Calculated properties

With r2SCAN+rVV10, we obtain for the (110) surface plane of Co1 Cu1 Ti2 (space group P4mm, #99) (slab thickness = 8.6 Å) (remark: doubtful: it includes the strain energy of another functional's geometry) a surface energy of 2.2 J/m².
With BLYP, we obtain for the (110) surface plane of In1 Pd2 (space group C2/m, #12) (slab thickness = 3.7 Å) (remark: doubtful: it includes the strain energy of another functional's geometry) a surface energy of 0.7 J/m².
With r2SCAN+SOC, we obtain for the (110) surface plane of Cu1 Rh4 (space group I4/m, #87) (slab thickness = 12.6 Å) a surface energy of 2.7 J/m².
With r²SCAN, we obtain for the (100) surface of YRh2Sn (space group I4/mmm) (4.5 Å film) a surface energy of 1.1 J/m².
With BEEF-vdW, we obtain for the (0001) surface plane of Ag2 Al2 Ga4 Mg3 (space group P-3m1, #164) (slab thickness = 12.2 Å) (remark: doubtful: it includes the strain energy of another functional's geometry) a surface energy of 0.7 J/m².
Calculations on the (10-10) surface plane of Cu2 In3 Y3 (space group P-62m, #189) (slab thickness = 19.4 Å) with GGA-PBEsol yield a surface energy of 1.4 J/m².
Calculations on the (11-20) surface of YAgS2 (space group P3m1) (4.0 Å film) with vdW-DF3-opt1 (remark: doubtful: it includes the strain energy of another functional's geometry) yield a surface energy of 0.6 J/m².
With SevenNet-0 (machine-learned potential), we obtain for the (110) surface plane of Al2 Cu1 Ni1 (space group P4/mmm, #123) (slab thickness = 4.1 Å) a surface energy of 1.2 J/m².